formula & system & functional & remark & ²⁷Al isotropic hyperfine coupling constant [MHz] & ²⁷Al dipolar hyperfine coupling b (A$_{∥}$ = a$_{iso}$ + 2b) [MHz] \\
\hline
2H-aluminum nitride & boron–hafnium defect pair (B$_{\mathrm{Al}}$–Hf$_{\mathrm{Al}}$), charge 0, spin 1/2, about C1 symmetry, nucleus: Al with 4 N at 1.88 to 1.95 Å, 2.87 Å from the atom with the most spin & r2SCAN on HSE06 geometries & the isotropic part lacks core polarization & 5.58 & 5.62 \\